La2NiZnO6 [R-3] was studied in PBEsol, where its formation enthalpy equals -2.38 eV/atom.
Within HISS, a neutral Ir vacancy in SrIrIn6 [Pmma] (32-atom cell) is found to have an average DOS within approximately ±0.4 eV of the Fermi level of 0.304 states/eV per atom.
The (010) surface of LaAs2 [P21/c] (3.4 Å film) was studied in HSE06, where its E_vac − EF equals 3.51 eV.
A (100) slab of Fe4RhPd4 [#139] (film thickness 7.9 Å) was studied in PBEsol, where its average DOS within approximately ±0.2 eV of the Fermi level equals 1.089 states/eV per atom, its near-EF spin polarization equals -45.44 % and its largest on-site spin moment equals 2.957 Bohr magnetons.
Within SG4, neutral In(i) in Au4In2Sb [#11] (supercell size: 28 atoms) is found to have an average DOS within approximately ±0.4 eV of the Fermi level of 0.387 states/eV per atom.
Within r²SCAN, Zr2CuZn6 [P-3m1] is found to have a formation enthalpy of -0.24 eV/atom.
Al3BAs4 [Cm] was studied in r²SCAN, where its atomic volume equals 20.5 Å³/atom.
Neutral V(Sr) in double perovskite Sr2LuNbO6 (supercell size: 40 atoms) was studied in r²SCAN, where its average nearest-neighbor outward relaxation at the defect site equals 0.210 Å and its maximum host-atom displacement Δr_max equals 0.410 Å.
Within r²SCAN, Ag4In19Pb [#8] is found to have an average DOS within approximately ±0.4 eV of the Fermi level of 0.410 states/eV per atom.
Within rVV10, a (10-10) slab of Rb2CdSnCl6 [#148] (film thickness 8.7 Å) is found to have an E_surf of 0.24 J m⁻².
Within HSE06, a (010) slab of KCN6O2 [#2] (film thickness 12.1 Å) is found to have an E_surf of 0.08 J m⁻².
Hf(Sc) in ScZrTe [#129] (1 of 8 replaced) was studied in HSE06, where its average DOS within approximately ±0.4 eV of the Fermi level equals 0.509 states/eV per atom.
Within HSE06, a (100) slab of RbKMgH4 [#107] (film thickness 6.1 Å) is found to have a theoretical smallest direct gap of 3.111 eV.
Within r2SCAN+rVV10, neutral Pt(i) in Pt3S2Se2Te2 [#12] (supercell size: 27 atoms) is found to have an average DOS within approximately ±0.4 eV of the Fermi level of 0.262 states/eV per atom.
Within r2SCAN+SOC, neutral V(Ga) in ZrAuGa [#156] (supercell size: 54 atoms) is found to have an average DOS within approximately ±0.4 eV of the Fermi level of 0.348 states/eV per atom.
Neutral V(O) (site 2 of 8) in Mg7ZnO8 [#8] (supercell size: 32 atoms) was studied in HISS, where its theoretical largest gap near EF equals 3.348 eV and its theoretical E_LUMO − E_HOMO equals 3.348 eV.
Within r²SCAN, Sc substituting for Ga in zinc-blende GaN [F-43m] (1 in 16) is found to have a substitutional energy of -1.89 eV.
V2W [#227] was studied in SCAN+rVV10, where its average DOS within approximately ±0.4 eV of the Fermi level equals 0.626 states/eV per atom.
Pd2AgS3 [#164] was studied in PBEsol0, where its theoretical largest gap near EF equals 1.042 eV and its theoretical E_LUMO − E_HOMO equals 1.042 eV.
Within HSE06, a (11-20) slab of K4BeP2 [#166] (film thickness 8.3 Å) is found to have an E_vac − E_VBM of 2.99 eV.
Within BEEF-vdW, ZnCr2Te4 [#227] is found to have an average DOS within approximately ±0.4 eV of the Fermi level of 0.225 states/eV per atom, a near-EF spin polarization of 71.37 % and a largest on-site spin moment of 3.085 Bohr magnetons.
Within PBEsol+SOC, CsRbNp2Cu2S6 [#38] is found to have an average DOS within approximately ±0.4 eV of the Fermi level of 0.854 states/eV per atom, a largest on-site spin moment of 2.782 Bohr magnetons, a largest magnitude of the atomic orbital moment μL of 2.968 Bohr magnetons and an alloy formation enthalpy from the Cmcm parent compounds CsNpCuS3 and RbNpCuS3 of 1.944 meV/atom.
Within PBEsol+D3, As(O) in rutile SnO2 [#136] (1 of 16 replaced) is found to have a largest on-site spin moment of 0.288 Bohr magnetons.
Zn3HgSe4 [#8] was studied in HSE06, where its formation enthalpy equals -0.71 eV/atom.
Pt3Au [#123] was studied in r²SCAN, where its average DOS within approximately ±0.4 eV of the Fermi level equals 1.179 states/eV per atom.
A neutral Ge-on-Ir antisite (10-fold site) in Ir5Ge7 [I4mm] (36-atom cell) was studied in SG4, where its average DOS within approximately ±0.4 eV of the Fermi level equals 0.230 states/eV per atom.
The (10-10) surface of LaRhGa [P-62m] (6.1 Å film) was studied in HSE06, where its E_vac − EF equals 2.62 eV.
Within PBEsol, the (100) surface of GaAl2As3 [Pmn21] (6.0 Å film) is found to have an electron affinity of 5.06 eV.
MgZnHg2STe3 [#38] was studied in PBEsol+D3, where its formation enthalpy equals -0.32 eV/atom.
Neutral V(In) (site 1 of 6) in In6NP3As2 [#8] (36-atom cell, chemical potentials of the pure elements) was studied in LDA (remark: doubtful: it includes the strain energy of another functional's geometry), where its defect formation enthalpy ΔHf equals 2.68 eV.
LaZnGa3 [#11] was studied in PBEsol, where its bulk modulus equals 75 GPa.
The (110) surface of Na3BrI2 [I4/mmm] (15.7 Å film) was studied in BLYP, where its electron affinity equals 2.03 eV.